Task: estimate the MACE-MPA-0 (machine-learned potential) result for monoclinic Sn2SiSe3S (Cc).
Answer: transverse acoustic velocity vT in polycrystalline form 1.234 km/s and Debye temperature from elastic constants 131.0 K

Q: What does PET-OMat-S (machine-learned potential) give for monoclinic ZrPtNi3Pd (Cc)?
A: The transverse acoustic velocity vT in polycrystalline form is 2.713 km/s and the Debye temperature from elastic constants is 375.8 K.

Q: What does GFN1-xTB (tight binding) give for orthorhombic ordered PbS0.25Se0.25Te0.5 (Fmmm)?
A: The transverse acoustic velocity vT in polycrystalline form is 2.289 km/s and the Debye temperature from elastic constants is 252.9 K.

Task: estimate the DFT-PBEsol result for monoclinic ordered AlGaS2.5Se0.5 (C2).
Answer: transverse acoustic velocity vT in polycrystalline form 3.205 km/s and Debye temperature from elastic constants 406.8 K

Q: What does PET-MAD-S 1.6 (machine-learned potential) give for trigonal Hf6PtSn (P3)?
A: The transverse acoustic velocity vT in polycrystalline form is 1.948 km/s and the Debye temperature from elastic constants is 236.3 K.

Q: What does SevenNet-l3i5 (machine-learned potential) give for monoclinic Ag2GeS3 (Cc)?
A: The transverse acoustic velocity vT in polycrystalline form is 1.661 km/s and the Debye temperature from elastic constants is 196.2 K.

Q: What does hybrid DFT (HSE06) give for tetragonal CaCoAgSi2 (I-4m2)?
A: The transverse acoustic velocity vT in polycrystalline form is 3.256 km/s and the Debye temperature from elastic constants is 411.4 K.

Task: estimate the DFT-PBEsol result for VPd5Si (P4/mmm) (on the lattice of TiPd5Si).
Answer: transverse acoustic velocity vT in polycrystalline form 2.821 km/s and Debye temperature from elastic constants 384.0 K

Q: What does DFT (r2SCAN) give for hexagonal TiNi7 (P-6m2)?
A: The transverse acoustic velocity vT in polycrystalline form is 2.927 km/s and the Debye temperature from elastic constants is 440.6 K.

Q: What does DFT-PBEsol give for orthorhombic SrLi2SiTe4 (I222)?
A: The transverse acoustic velocity vT in polycrystalline form is 1.754 km/s and the Debye temperature from elastic constants is 189.8 K.

Q: What does DFT (r2SCAN) give for W2RuPt (Pmmm)?
A: The transverse acoustic velocity vT in polycrystalline form is 2.950 km/s and the Debye temperature from elastic constants is 396.5 K.

Q: What does PET-MAD-S 1.6 (machine-learned potential) give for Cu2ZnGeSTe3 (Amm2)?
A: The transverse acoustic velocity vT in polycrystalline form is 1.981 km/s and the Debye temperature from elastic constants is 225.9 K.

Q: What does PET-OMat-S+D3(BJ) (machine-learned potential) give for Mg2HgCdSe4 (P3)?
A: The transverse acoustic velocity vT in polycrystalline form is 1.678 km/s and the Debye temperature from elastic constants is 186.6 K.

Task: estimate the PET-OMat-S (machine-learned potential) result for triclinic ordered Zr0.5Ti1.5B (P1) (P1 order with 46% unlike pairs).
Answer: transverse acoustic velocity vT in polycrystalline form 3.841 km/s and Debye temperature from elastic constants 526.6 K

Q: What does PET-OMAD-S (machine-learned potential) give for orthorhombic ordered BeGe0.5Si0.5As2 (Ama2)?
A: The transverse acoustic velocity vT in polycrystalline form is 3.232 km/s and the Debye temperature from elastic constants is 398.0 K.

Task: estimate the DFT (r2SCAN) result for monoclinic Ag2HgSiS3Se (Cm).
Answer: transverse acoustic velocity vT in polycrystalline form 1.676 km/s and Debye temperature from elastic constants 197.4 K

Q: What does vdW-DF3-opt2 give for cubic NbSe2 (niobium diselenide) (Pa-3)?
A: The transverse acoustic velocity vT in polycrystalline form is 2.096 km/s and the Debye temperature from elastic constants is 252.9 K.
Experiment gives NbSe2 (P63/mmc) a Debye temperature of 210 K.

Q: What does PET-OMat-S (machine-learned potential) give for Ag2HgSnS2Se2 (C2)?
A: The transverse acoustic velocity vT in polycrystalline form is 1.569 km/s and the Debye temperature from elastic constants is 174.8 K.

Task: estimate the DFT (r2SCAN) result for hexagonal RhCo5 (P-62m).
Answer: transverse acoustic velocity vT in polycrystalline form 3.019 km/s and Debye temperature from elastic constants 448.9 K

Q: What does MACE-MPA-0 (machine-learned potential) give for orthorhombic Mn2IrCo2PdGa2 (Fmm2)?
A: The transverse acoustic velocity vT in polycrystalline form is 2.450 km/s and the Debye temperature from elastic constants is 345.3 K.

Task: estimate the DFT-PBEsol result for tetragonal Mn2IrRu2PtAl2 (P-4m2).
Answer: transverse acoustic velocity vT in polycrystalline form 3.086 km/s and Debye temperature from elastic constants 432.7 K

Task: estimate the DFT-PBEsol result for tetragonal Pt5Co2Sn (I4/mmm).
Answer: transverse acoustic velocity vT in polycrystalline form 2.083 km/s and Debye temperature from elastic constants 286.0 K

Q: What does DFT-PBEsol give for LaCoSiP (P4/nmm) (on the lattice of LaIrSiP)?
A: The transverse acoustic velocity vT in polycrystalline form is 2.842 km/s and the Debye temperature from elastic constants is 349.0 K.

Q: What does DFT-PBEsol give for tetragonal Lu2Co2O3Se2 (I4/mmm) (remark: not the ground state)?
A: The transverse acoustic velocity vT in polycrystalline form is 2.013 km/s and the Debye temperature from elastic constants is 275.6 K.

Q: What does MACE-MPA-0 (machine-learned potential) give for In2SnGeTe4 (P-1) (P-1 order)?
A: The transverse acoustic velocity vT in polycrystalline form is 1.658 km/s and the Debye temperature from elastic constants is 176.8 K.

Task: estimate the hybrid DFT (HSE06) result for tetragonal Gd2Pt5Si2 (P4/mmm).
Answer: transverse acoustic velocity vT in polycrystalline form 2.005 km/s and Debye temperature from elastic constants 259.0 K